Calculated properties

Within r2SCAN, Ni2AlP in P21/c is found to have a formation energy per atom of -0.57 eV/atom. Within r2SCAN, HfTiMoPd in No. 99 is found to have a formation energy per atom of -0.45 eV/atom. HfZr2Co in No. 36 was studied in SevenNet-l3i5 (machine-learned potential), where its formation energy per atom equals -0.25 eV/atom. TaMnCo2 in No. 225 was studied in PBEsol, where its formation energy per atom equals -0.13 eV/atom. Within OFR2, PdAu2In in No. 119 (remark: doubtful: it includes the strain energy of another functional's geometry) is found to have a formation energy per atom of -0.28 eV/atom. Ca4Au2Ge in No. 166 was studied in MACE-MPA-0 (machine-learned potential), where its formation energy per atom equals -0.67 eV/atom. Within PET-MAD-S 1.6 (machine-learned potential), Y4AgAl3 in No. 123 is found to have a formation energy per atom of -0.43 eV/atom. Within HSE06, L12 NbRu3 (remark: doubtful: it includes the strain energy of another functional's geometry) is found to have a formation energy per atom of -0.19 eV/atom.